Calculated properties

At the r2SCAN+rVV10 level, the (011) surface plane of Sb2Te2S (Pnma) (top layer Te, then Sb) shows a tensile surface stress τ averaged over in-plane directions of 0.3 N/m.
According to r2SCAN, the (131) surface plane of Y5HfN6 (C2/m) (top layer N, then Y5HfN4) has a tensile surface stress τ averaged over in-plane directions of 2.6 N/m.